DFT results

amorphous HfO$_2$ bearing 6.7 OH groups per square nanometer, B atom (bonded to 3 Cl, and to O of the surface) of intact adsorbed BCl3, coverage 0.84 per nm²; r²SCAN ΔSCF on r²SCAN+rVV10 geometries (remark: its lab check passed, but had no case like this; one small patch, and a learned potential made the glass; a bond of the surface opens); B 1s binding energy (referenced to the vacuum level of the adsorbate-free surface, calibrated to one measured line): 197.41 eV
a free-standing (10-10) film of 8 cation layers cut from wurtzite (P63mc) GaN, bare; r²SCAN+rVV10 (remark: not checked against measurements); layer-averaged bond length for cation layer 1 (layer 1 outermost, both faces averaged): 1.902 Å; layer-averaged bond length for cation layer 2 (layer 1 outermost, both faces averaged): 1.949 Å; layer-averaged bond length for cation layer 3 (layer 1 outermost, both faces averaged): 1.948 Å; layer-averaged bond length for cation layer 4 (layer 1 outermost, both faces averaged): 1.948 Å
1,5-cyclooctadiene adsorbed as an adlayer on Ir(211), 1.82 nm² cell, cod: 1,5-cyclooctadiene; RPBE//rev-vdW-DF2 (remark: not checked against measurements); mean energy of adsorption per adsorbed species at 0.5 nm⁻² (more negative = stronger binding, zero = unbound): -1.53 eV; mean energy of adsorption per adsorbed species at 1.1 nm⁻² (more negative = stronger binding, zero = unbound): -1.44 eV; mean energy of adsorption per adsorbed species at 1.6 nm⁻² (more negative = stronger binding, zero = unbound): -1.03 eV; mean energy of adsorption per adsorbed species at 2.2 nm⁻² (more negative = stronger binding, zero = unbound): -0.75 eV; mean energy of adsorption per adsorbed species at 2.7 nm⁻² (more negative = stronger binding, zero = unbound): -0.48 eV; mean energy of adsorption per adsorbed species at 3.3 nm⁻² (more negative = stronger binding, zero = unbound): -0.26 eV
amorphous GeO$_2$ network, reaction Ge-O + H2O → Ge-OH + H-O of one molecule with one Ge-O bond, at one 1.77 Å bond picked for a low transition state and for a low product, with the attacked Ge bonded to 4 O, and the leaving O to 2 Ge at an angle of 114° to the bond, with the molecule beside it, before it reacts; r²SCAN+rVV10 (remark: a learned potential made the glass); atoms-in-molecules (AIM) charge on the Ge undergoing attack: 2.56 e; AIM charge on the departing oxygen atom: -1.21 e; AIM charge on the oxygen atom from the reactant molecule: -1.30 e; Bader charge on the transferred H atom: 0.67 e
formation of [ZrF$_3$(H$_2$O)$_5$]⁺ from [ZrF$_2$(H$_2$O)$_6$]²⁺ and F⁻ in water with loss of H$_2$O; DLPNO-CCSD(T)/CBS//B3LYP-D4 plus ωB97M-V/SMD solvation with no outer waters (remark: the same calculation in ωB97M-V/SMD missed its lab check; the method's mean absolute error on like measurements is 9.5 log units); log₁₀ K$_{bind}$ (25 °C): 23.1
gaseous Nb(NtBu)Cl2, name: (tert-butylimido)dichloroniobium; ωB97M-V//ωB97X-D3(BJ); Nb 4d contribution to the orbital from which the electron is removed in vertical ionisation: 72 %; Nb 5s contribution to the orbital from which the electron is removed in vertical ionisation: 20 %; fraction of the vertically ionized orbital outside the occupied free-atom shells: 5 %; rms radius of the hole orbital for vertical ionization: 1.4 Å
a-InGaZnO$_4$ (low density, 5.53 g/cc), Ga atom (with a share of the trapped electrons; neighbours O at 1.89, 1.90 and 1.93 Å; nearest metal Zn at 2.42 Å; 3.73 Å from the defect) at interstitial H (charge -1; as a hydroxyl; nearest metals Zn at 2.4 Å, Zn at 2.6 Å, In at 2.8 Å, Zn at 3.2 Å and In at 3.3 Å); r²SCAN ΔSCF (remark: not checked against measurements; a learned potential made the glass; metals trap two of the electrons, and in HSE06 such forms are almost never as stable as charge +1; without the cell's charged background, about 0.2 eV higher per unit of positive charge); Ga 2p chemical shift in binding energy, referenced to the average of all Ga sites in the defect-free film: -0.74 eV
MoO$_2$I(ads) on Si-terminated MoSi$_2$(112), tetragonal phase; rev-vdW-DF2 (remark: this method missed its lab check; the surface itself rearranges); binding energy to the surface (negative if bound): -5.05 eV; formation energy relative to Mo(s), HI(g), H$_2$O(g) and H$_2$(g): -3.30 eV
Co$_6$ZrGe$_6$ in P6/mmm, #191, r2SCAN structure; r²SCAN + Boltzmann transport with a constant relaxation time (remark: this method missed its lab check on Hall coefficients for a constant mean free path; so anisotropic that a polycrystal's value can lie far from the mean); 295 K ordinary Hall coeff. (low field, B along a, − for electrons, + for holes): 1.75 ×10⁻¹⁰ m³/C; R$_H$ (ordinary, B → 0, B ∥ c, T = 295 K, negative if electron-like): 5.72 ×10⁻¹⁰ m³/C; ordinary R$_H$ at 295 K (low-field limit, directional average, negative if electron-like): 3.08 ×10⁻¹⁰ m³/C
ZnO (P63mc) with I on 2.78% of the O sites (1.2×10²¹ cm⁻³), periodic array of neutral dopants, at the undoped r2SCAN lattice, no spin-orbit coupling; LAK on r²SCAN geometries (remark: the same calculation in HSE06 missed its lab check); optical bandgap increase with E$_F$ raised rigidly in the undoped host bands to give the same electron count: 1.319 eV; m*$_e$,opt of the undoped host in the RBA at matched carrier density: 0.469 m_0; unscreened plasma energy of the undoped host in the rigid-band approximation at the same electron concentration: 1.86 eV
HZO in Pc, #7, complex of Ga substituting for Hf and a missing O atom (Ga$_{\mathrm{Hf}}$–v$_{\mathrm{O}}$), an ordered alloy, in its lowest form at each charge; hybrid DFT (HSE06) (remark: not checked against measurements); lowest of the three principal elastic dipole components, charge -1, Fermi level pinned to the VBM (positive = lattice dilation): -1.4 eV; intermediate principal value of the elastic dipole tensor (positive = expansive) for charge state -1, Fermi level at the VBM: 1.1 eV; largest principal value of the elastic dipole tensor in charge state -1 with the Fermi level at the VBM (positive for lattice expansion): 5.7 eV
silver in Fm$\bar{3}$m, #225, brittle cleavage along a (111) sheet of Cu solutes occupying Ag lattice sites, 3.42 Cu per nm² or 1 per 4 primitive cells of the plane, neutral cell, cut between atomic planes 2.37 Å apart; DFT (r2SCAN) (remark: not checked against measurements); relaxed W$_{sep}$ (total for the two surfaces): 1.954 J m-2
COOH adsorbed on Si-terminated CoSi2(111); rev-vdW-DF2 (remark: this method missed its lab check); formation energy referenced to gas-phase H$_2$O, CH$_4$ and H$_2$: 1.28 eV
amorphous Si3N4 with 4.3 NH2 and 4.3 NH per nm², reaction N-H* + Hf(NEtMe)4 → N-Hf(NEtMe)3* + HNEtMe (Hf(NEtMe)4 = tetrakis(ethylmethylamido)hafnium) at a full inhibitor layer of acetic acid (bound by AcOH + NH2* → C2H3O2* + NH3; 4.3 per nm²), 1.16 nm² cell, gas at 10 Pa; transition-state theory on optB88-vdW//r²SCAN+rVV10 (remark: not checked against measurements; its edge-sharing tetrahedra may be unusually reactive; one patch of a glass that a learned potential made; the slab has a lower form; with estimated vibrations); log10 of the reverse rate constant in s⁻¹ at 250 °C: 7.0; log10 γ (γ = reaction probability per collision) at 250 °C: -18.8
the gas-phase reaction SiH2I2 → SiHI2 + H; r²SCAN-D4//PBE0-D3(BJ) (remark: not checked against measurements); reaction enthalpy Δ$_r$H at T = 298 K: 341.9 kJ/mol
bare Ru(0001), reaction Ru(chd)(CO)3 → Ru(chd)(CO)2* + CO* (Ru(chd)(CO)3 = tricarbonyl(1,3-cyclohexadiene)ruthenium) at a full inhibitor layer of 3-hexyne (bound by hexyne → C6H9* + ½ H2; 3.2 per nm²), less one molecule per cell,, 1.57 nm² cell; r²SCAN+rVV10 (remark: other bonds change too; the inhibitors move aside, over an unknown barrier); shorter forming-or-breaking Ru-C distance at the TS: 1.88 Å; d$_{long}$(Ru-C) of the reacting pairs at the TS: 2.45 Å
wurtzite Al0.75Sc0.25N with Ca on 6.25% of the cation sites and compensating vacancies on 2.08% of the N sites, stress-free, one quasi-random Al33Sc12Ca3N47 cell, uniform polarization reversal through the layered hexagonal structure; r²SCAN+rVV10; V‡ per cation site: 22.17 Å^3; ratio of lattice constants c/a at the transition state: 1.281; calculated bandgap energy (at the transition state): 1.66 eV
polar orthorhombic (Pca21) Hf$_{0.5}$Zr$_{0.5}$O$_2$ with Ca on 3.12% of the cation sites and compensating vacancies on 1.56% of the O sites, (001) film at -2% biaxial strain, one quasi-random Zr16Hf15CaO63 cell, single domain, axis 1 the long one and 3 along the polarization as counted from fluorite; DFT (PBEsol) (remark: not checked against measurements); C$_{11}$: 421 GPa; C$_{22}$: 379 GPa; C$_{33}$: 402 GPa; C$_{23}$: 146 GPa; C$_{13}$: 142 GPa; C$_{12}$: 194 GPa
Pd$_2$CaP$_2$ in I4/mmm, #139; DFT (r2SCAN); a-axis lattice constant: 4.1435 Å; cell parameter along the c axis: 9.704 Å [lab value: a = 4.147 Å (ThCr2Si2 type, X-ray powder diffraction)]
4H-silicon carbide, complex of B substituting for C and F substituting for C (B$_{\mathrm{C}}$–F$_{\mathrm{C}}$), 4H polytype, charge +1, spin 1/2, on the quasi-cubic site of C and the quasi-cubic site of C, about C1 symmetry, nucleus: C with 4 Si at 1.84 to 1.89 Å, 1.84 Å from the atom with the most spin; r²SCAN on HSE06 geometries (remark: this charge is never the stable one); local spin population from Voronoi analysis: 0.032 electrons
gas-phase reaction Al(CH3O)(CH3)2 → Al(CH3O)(CH3) + CH3; RPBE//PBE0-D3(BJ) (remark: not checked against measurements); reaction enthalpy Δ$_r$H at T = 298 K: 303.7 kJ/mol
monoclinic ZrO2 in P21/c, Mo on Zr's site, net spin 2 μB at charge 0 and 3 μB at charge -1; DFT (r2SCAN) (remark: the host also self-traps holes; such energies were too low in their lab check); vertical transition energy for radiative hole capture, initial charge state -1: 2.08 eV
AlH(N(CH$_3$)$_2$) adsorbed at the Al-terminated (100) face of RuAl; rev-vdW-DF2; shortest bond from adsorbate Al to surface Al: 2.63 Å; shortest Al–Ru bond length between adsorbate and surface: 3.00 Å; shortest N–Al bond length between adsorbate and surface: 2.01 Å; shortest H–Al bond length between adsorbate and surface: 1.76 Å; d_Al–N of the adsorbed species: 2.02 Å; d_C–N of the adsorbed species: 1.48 Å
charge-compensated Cd-doped Hf$_{0.5}$Zr$_{0.5}$O$_2$, space group Pbcn (No. 60), 3.12% cation-site doping, 1.56% of O sites vacant, stress-free, one quasi-random Zr16Hf15CdO63 cell; HSE06 on r²SCAN+rVV10 geometries (remark: not checked against measurements); shift of the highest occupied level from its position in the polar Pca2_1 phase, using anion alignment: -0.21 eV; conduction-band-minimum shift from the polar Pca21 phase's value, anion-aligned: 0.21 eV